Pb$_2$TiNbO$_6$ in P4/mmm, +1% biaxial strain in the (001) plane by r2SCAN+rVV10+SOC → density of states N(E) averaged over approximately E$_F$ ± 0.2 eV 0.294 states/eV per atom, E$_{strained}$ − E$_{unstrained}$ 2.972 meV per atom, mean in-plane normal stress in the tension-positive convention 3.569 GPa
Ta$_2$NbSn$_2$ in P4/mbm by LDA → density of states N(E) averaged over approximately E$_F$ ± 0.2 eV 0.636 states/eV per atom
BiGa$_3$S$_2$Te$_4$ in R3m by r2SCAN+D3(BJ)-ATM+SOC → density of states N(E) averaged over approximately E$_F$ ± 0.2 eV 0.247 states/eV per atom
V$_2$PdC in R3m by r2SCAN → density of states N(E) averaged over approximately E$_F$ ± 0.2 eV 0.814 states/eV per atom, ⟨v$_F$⟩ 2.552 10⁵ m/s
LaNiCuGa in R3m, +3% uniaxial strain along [1-100], other dimensions held by LDA → density of states N(E) averaged over approximately E$_F$ ± 0.2 eV 0.686 states/eV per atom, ⟨v$_F$⟩ 4.024 10⁵ m/s
Ag$_2$In in Immm by HSE06 → density of states N(E) averaged over approximately E$_F$ ± 0.2 eV 0.272 states/eV per atom
RuPt in P4/mmm, +6.75% shear strain between [100] and [001] by HSE06 → density of states N(E) averaged over approximately E$_F$ ± 0.2 eV 1.067 states/eV per atom, ⟨v$_F$⟩ 5.744 10⁵ m/s, E$_{strained}$ − E$_{unstrained}$ 44.70 meV per atom, shearing stress (τ) 14.96 GPa
HfRuRhAl in F$\bar{4}$3m by LDA → density of states N(E) averaged over approximately E$_F$ ± 0.2 eV 0.080 states/eV per atom, Voigt–Reuss–Hill shear modulus 111.0 GPa, VRH-averaged elastic modulus E 286.3 GPa, stiffness matrix element C11 386.9 GPa, stiffness matrix element C12 147.6 GPa, stiffness matrix element C44 105.5 GPa
Ag$_4$SnSb in P4mm by HSE06 → density of states N(E) averaged over approximately E$_F$ ± 0.2 eV 0.252 states/eV per atom
YPd in Cmcm, -1.2% uniaxial strain along [010] by OFR2 → density of states N(E) averaged over approximately E$_F$ ± 0.2 eV 0.665 states/eV per atom, ⟨v$_F$⟩ 4.770 10⁵ m/s, E$_{strained}$ − E$_{unstrained}$ 0.660 meV per atom, stress along the uniaxial loading direction (positive for tension) -1.129 GPa
In$_3$Sc$_2$Au$_2$Zn in P$\bar{4}$m2, on the lattice of Mg3Sc2Au2Zn by optB86b-vdW → density of states N(E) averaged over approximately E$_F$ ± 0.2 eV 0.480 states/eV per atom
YLaAgCu in F-43m by PBEsol → density of states N(E) averaged over approximately E$_F$ ± 0.2 eV 0.856 states/eV per atom, Voigt–Reuss–Hill shear modulus 22.29 GPa, VRH-averaged elastic modulus E 60.17 GPa, stiffness matrix element C11 93.54 GPa, stiffness matrix element C12 53.08 GPa, stiffness matrix element C44 23.79 GPa
NiPtGe in F$\bar{4}$3m, on the lattice of PdPtGe by PBEsol+SOC → density of states N(E) averaged over approximately E$_F$ ± 0.2 eV 0.656 states/eV per atom, largest atomic spin magnetic moment 0.001 Bohr magnetons
MAX-phase Ti$_2$AlN, +2% uniaxial strain along [1-100], other dimensions held by HLE17 → density of states N(E) averaged over approximately E$_F$ ± 0.2 eV 0.538 states/eV per atom
LaScGa2 in P4/mmm, -1% uniaxial strain along [001] by r2SCAN+SOC → density of states N(E) averaged over approximately E$_F$ ± 0.2 eV 0.564 states/eV per atom, ⟨v$_F$⟩ 4.093 10⁵ m/s, E$_{strained}$ − E$_{unstrained}$ 0.696 meV per atom, stress along the uniaxial loading direction (positive for tension) -0.914 GPa
TaW$_2$B$_6$ in R$\bar{3}$m, -0.5% uniaxial strain along [11-20] by mBEEF → density of states N(E) averaged over approximately E$_F$ ± 0.2 eV 0.298 states/eV per atom, E$_{strained}$ − E$_{unstrained}$ 0.359 meV per atom, stress along the uniaxial loading direction (positive for tension) -2.681 GPa
ZrRuNiAl in F-43m by PBEsol → density of states N(E) averaged over approximately E$_F$ ± 0.2 eV 0.681 states/eV per atom, ⟨v$_F$⟩ 3.796 10⁵ m/s, Voigt–Reuss–Hill shear modulus 47.83 GPa, VRH-averaged elastic modulus E 132.1 GPa, stiffness matrix element C11 213.3 GPa, stiffness matrix element C12 170.5 GPa
LaPtSi in I4$_1$md, -1.5% biaxial strain in the (001) plane by r2SCAN → density of states N(E) averaged over approximately E$_F$ ± 0.2 eV 0.561 states/eV per atom, mean in-plane normal stress in the tension-positive convention -2.401 GPa
WTa2Al in P42/mmc by r2SCAN → density of states N(E) averaged over approximately E$_F$ ± 0.2 eV 1.135 states/eV per atom
CaLa$_2$Zn in P4/mmm, +1.6% biaxial strain in the (100) plane, other dimensions held by r2SCAN → density of states N(E) averaged over approximately E$_F$ ± 0.2 eV 1.084 states/eV per atom, ⟨v$_F$⟩ 2.587 10⁵ m/s, E$_{strained}$ − E$_{unstrained}$ 3.069 meV per atom, mean in-plane normal stress in the tension-positive convention 0.849 GPa
CuPt$_2$Si in C2/m by r2SCAN → density of states N(E) averaged over approximately E$_F$ ± 0.2 eV 0.253 states/eV per atom
Mo$_3$S$_3$Se$_2$Te in P3m1 by rVV10 → density of states N(E) averaged over approximately E$_F$ ± 0.2 eV 0.472 states/eV per atom, Voigt–Reuss–Hill shear modulus 23.88 GPa, VRH-averaged elastic modulus E 61.35 GPa, stiffness matrix element C11 148.2 GPa, stiffness matrix element C12 10.89 GPa, stiffness matrix element C13 26.72 GPa
GaAlNSb in P3m1 by HSE06 → density of states N(E) averaged over approximately E$_F$ ± 0.2 eV 0.195 states/eV per atom
Zr$_3$NiPdCuAl$_3$ in P$\bar{6}$ by r2SCAN → density of states N(E) averaged over approximately E$_F$ ± 0.2 eV 0.547 states/eV per atom
Ti$_6$CSb$_2$ in P$\bar{6}$2m by r2SCAN → density of states N(E) averaged over approximately E$_F$ ± 0.2 eV 0.857 states/eV per atom
AgSF6 in Fm-3m by rSCAN → density of states N(E) averaged over approximately E$_F$ ± 0.2 eV 0.186 states/eV per atom
InGa$_3$N$_3$As in Cm, +3% biaxial strain in the (010) plane by BEEF-vdW → density of states N(E) averaged over approximately E$_F$ ± 0.2 eV 0.103 states/eV per atom, E$_{strained}$ − E$_{unstrained}$ 17.69 meV per atom, mean in-plane normal stress in the tension-positive convention 5.709 GPa
CaGe in Cmcm by OFR2 → density of states N(E) averaged over approximately E$_F$ ± 0.2 eV 0.410 states/eV per atom
NbMo5PtAg in Pmm2 by HSE06 → density of states N(E) averaged over approximately E$_F$ ± 0.2 eV 0.750 states/eV per atom
ZrPtPd$_2$ in P4/mmm by vdW-DF2 (remark: doubtful: the average over energy may be far from the value at the Fermi level itself, and can even change the other way) → density of states N(E) averaged over approximately E$_F$ ± 0.2 eV 0.453 states/eV per atom, ⟨v$_F$⟩ 2.380 10⁵ m/s
IrRh$_2$ in I4/mmm by PBEsol+SOC → density of states N(E) averaged over approximately E$_F$ ± 0.2 eV 1.153 states/eV per atom
TaNb$_3$Mo$_4$ in Pmmm by r2SCAN (remark: doubtful) → density of states N(E) averaged over approximately E$_F$ ± 0.2 eV 0.598 states/eV per atom